Calculated properties

compound  case  theory  remark  gallium 2p3/2 electron binding energy below the Fermi level after calibration against a single experimental peak [eV]
pristine Co(0001)  Ga atom (in C4H10Ga; bonded to 2 C, and to 3 Co of the surface) of reacted GaEt3 (split into C4H10Ga (on Co) and C2H5 (on Co)), adsorption density 1.19 nm⁻²  RPBE ΔSCF on r2SCAN+rVV10 geometries  its lab check passed, but had no case like this; its calibration, in a metal, may not carry over; other products may be lower  1116.01